| crystal | space group | case | theory | volume per atom [Å³ per atom] |
|---|---|---|---|---|
| YTiB4 | No. 191 | - | HSE12 | 10.0 |
| Ta2NbSi | No. 40 | (010) biaxial strain, ε = -0.5% | PET-MAD-S 1.6 (machine-learned potential) | 16.6 |